Calculated properties

Pd5AgGa (P4/mmm, No. 123) | r2SCAN | 400–700 nm absorption cross section per volume of a sphere in water in the small-particle limit 20 μm²/μm³ | 700–1350 nm absorption cross section per volume of a sphere in water in the small-particle limit 5.3 μm²/μm³